We ran r2SCAN+SOC on InGa$_2$BAs$_3$P (space group Cm, no. 8) and found that its volume is 21.0 Å³ per atom.
We ran PBEsol on BaO$_3$ (space group Aea2, no. 41) (under 5 GPa pressure) and found that its theoretical smallest direct gap is 2.675 eV.